HSE06 predicts that B substituting for C (site 1 of 2) in β-Nb2C (P-31m) (4.17% B) has a mean density of states in a window of roughly ±0.4 eV centred on EF of 0.345 states/eV per atom.

PBEsol predicts that neutral antisite indium on the phosphorus sublattice (In(P)) (site 2 of 3) in trigonal In₂PSb (P3m1, No. 156) (36-atom supercell) (remark: doubtful: the moment doesn't fit the electron count, so bands are partly filled on this k-mesh) has a total magnetic moment per cell of 0.995 μB and a largest atomic spin magnetic moment of 0.114 μB.

rev-vdW-DF2 predicts that a neutral gold self-interstitial (Auᵢ) in orthorhombic AuSbTe₂ (Cmmm, No. 65) (32-atom supercell, referenced to the pure elements) has a formation energy E_f of 1.3 eV.

rVV10 gives a monoclinic lithium barium zirconium sulfide Li₂Ba₂ZrS₅(010) slab (C2/m, No. 12) (film thickness 6.0 Å) a theoretical E_gap of 0.5 eV.